{"compound": "Sc4In2O9", "space_group": "Cm, monoclinic", "method": "SevenNet-0 (machine-learned potential)", "energy of mixing from In2O3 and Sc2O3 in the C2/m structure [meV/atom]": 20.23}